| formula | system | method | remark | ΔE_bulk of the parent phase relative to the m-phase (P21/c) [meV per cation] |
|---|---|---|---|---|
| t-HfO2 (001) slab in vacuum (P42/nmc, 2 cation layers) | 2 adsorbed H2O per face per 25 Å² surface unit cell, indices based on a 3.6 × 3.6 × 5.2 Å unit cell | one-shot HSE06 on r²SCAN+rVV10 orbitals and geometries | not checked against measurements | 155.5 |
| vacuum-separated ZrO2 (110) slab containing 8 cation planes and constructed from the cubic structure (space group Fm-3m) | 36 Å² surface cell, 3 H2O added to each of the top and bottom faces | PBEsol on r²SCAN+rVV10 geometries | not checked against measurements | 143.3 |
| t-Hf0.5Zr0.5O2 (001) slab in vacuum (P42/nmc, 4 cation layers) | indexed on a 3.6 × 3.6 × 5.2 Å cell, Hf and Zr in alternate planes, in-plane lattice relaxed, with areas as cut, bare | r²SCAN+rVV10 | not checked against measurements | 94.5 |